DFT results

* InGa$_{5}$N$_{5}$As (Cm, #8), neutral N vacancy defect (v$_\text{N}$) (site 4 of 5), 36-atom cell: HSE06 density of states within about 0.4 eV of the Fermi level 0.100 states/eV per atom
* ordered ZrI$_{2.5}$Cl$_{0.5}$ (Amm2, #38), Te incorporated on the I sublattice (Te$_\text{I}$) (site 2 of 3), 5% Te: HSE06+D3(BJ) (remark: doubtful) net spin moment of the cell 1 μB
* La2GaAl7 (P-4m2): r2SCAN lattice constant a 4.374 Å, lattice constant c 11.01 Å
* MgGaAlS$_{3}$Te (P1, #1): PBEsol mean electron mass 0.28 m_e
* (110) Ca$_{2}$Pd$_{6}$Sb surface (C2/m, #12), 9.7 Å film: r2SCAN+D3(BJ)+SOC work function 3.3 eV
* InGa2PAs2 (P3m1), C substituting for P (site 2 of 2), 1 in 8: r2SCAN lattice constant a 4.003 Å, lattice constant c 20.10 Å, mean distance from the doped site to its 4 nearest neighbours 2.089 Å, change in volume per atom -2.103 %
* Mg$_{2}$AlTaN$_{4}$ (Pmn2$_{1}$, #31), C incorporated on the N sublattice (C$_\text{N}$) (site 3 of 3), 1 in 16: r2SCAN0 (remark: doubtful) calculated widest gap near the Fermi level 2.733 eV
* As2 Ba1 Cr1 Cu1 (I-4m2): PET-OMat-S (machine-learned potential) shear modulus (Hill average) 29.21 GPa, Young's modulus (Hill average) 74.15 GPa, elastic constant C11 104.1 GPa, elastic constant C12 17.27 GPa, elastic constant C13 39.81 GPa, elastic constant C33 80.24 GPa
* Zr2Sn (I4/mmm), neutral Sn vacancy, 27-atom cell, Sn-rich: r2SCAN defect formation energy 2.8 eV
* orthorhombic PtSi (Pnma), Re substituting for Pt, 1 in 16: HSE06 substitution energy 0.7 eV
* ZrTe, neutral Te vacancy in a sheet, 36-atom cell, Zr-rich: r2SCAN defect formation energy 0.9 eV
* Hf$_{3}$CrAl$_{2}$C$_{2}$ (P3m1, #156), neutral O interstitial defect (O$_\text{i}$), 32-atom cell, from the pure elements: PBEsol defect formation energy -4.2 eV
* Ba$_{4}$Mg$_{2}$RhCu (P$\bar{6}$m2, #187), neutral Mg-on-Cu antisite (Mg$_\text{Cu}$), 32-atom cell, from the pure elements: vdW-DF2 (remark: doubtful: it includes the strain energy of another functional's geometry) defect formation energy 1.0 eV
* ZrHf$_{2}$S (Cmcm, #63): r2SCAN+SOC volume 19 Å³/atom
* BaSbAs$_{2}$ (C2/m, #12): MACE-MPA-0 (machine-learned potential) energy of formation -0.6 eV/atom
* scheelite-type LuVO$_{4}$ (I4$_{1}$/a, #88), Sn incorporated on the vanadium sublattice (Sn$_\text{V}$), 1 in 4: WC (remark: doubtful) net spin moment of the cell 0.000 μB, largest spin moment on one atom 0.000 μB
* Zr$_{5}$S$_{2}$ (C2/c, #15): MACE-MPA-0 (machine-learned potential) (remark: doubtful: it relaxed to a cell whose proportions differ from the given one's by over 8%) lowest optical phonon at the zone centre (negative if imaginary) 64.86 cm⁻¹
* (101) NbRu$_{5}$Si$_{4}$ surface (P4/mmm, #123), 8.6 Å film: PBEsol work function 4.3 eV
* PtGaAl4 (I41/amd), (110) surface, 10.5 Å film: TASK density of states within about 0.2 eV of the Fermi level 0.309 states/eV per atom
* URuGa₅ (P4/mmm, tetragonal), neutral U on the Ru site, vs. pure elements, 28 atoms/cell: PET-OMat-S (machine-learned potential) defect formation energy 3.8 eV
* (100) Sc$_{3}$Pd$_{2}$ surface (P4/mbm, #127), 10.9 Å film: BLYP (remark: doubtful: it includes the strain energy of another functional's geometry) surface energy 1.2 J/m2
* NbMn$_{2}$S$_{6}$ (C2/m, #12), freestanding sheet, 1 layer: LDA work function 5.7 eV
* CdInPSe (R3m, #160): MACE-MPA-0 (machine-learned potential) lowest optical phonon at the zone centre (negative if imaginary) 40.64 cm⁻¹
* NaPSe3 (C2/m): HSE06 volume 27 Å³/atom
* Pb$_{3}$O$_{4}$ (P4$_{2}$/mbc, #135), Cr incorporated on the Pb sublattice (Cr$_\text{Pb}$) (6-fold site), 1 in 12: HSE06 substitution energy -2.8 eV
* (10$\bar{1}$0) Cu$_{2}$FeAlO$_{4}$ surface (P$\bar{3}$m1, #164), 9.8 Å film: r2SCAN electron affinity 4.7 eV
* (100) SrMg$_{2}$PtSi surface (I4mm, #107), 6.6 Å film: PET-OMat-S (machine-learned potential) surface energy 0.9 J/m2
* KInP$_{2}$S$_{7}$ (C2, #5), Si incorporated on the P sublattice (Si$_\text{P}$), 1 in 6: PBEsol substitution energy -0.2 eV
* Y$_{4}$CuSeS$_{2}$ (P2/m, #10), Cl incorporated on the Se sublattice (Cl$_\text{Se}$), 1 in 4: HSE06 substitution energy 1.1 eV
* ordered Sr$_{0.5}$Ca$_{0.5}$Ru$_{2}$Ga$_{5}$ (C2/m, #12): r2SCAN+D3(BJ)-ATM density of states within about 0.4 eV of the Fermi level 0.465 states/eV per atom
* Co$_{2}$Al$_{5}$ (P6$_{3}$/mmc, #194), Zn incorporated on the Co sublattice (Zn$_\text{Co}$) (6-fold site), 1 in 8: PBEsol density of states within about 0.4 eV of the Fermi level 0.332 states/eV per atom
* NaOsO3 (Pnma): vdW-DF (remark: doubtful: it includes the strain energy of another functional's geometry) energy of formation -1.4 eV/atom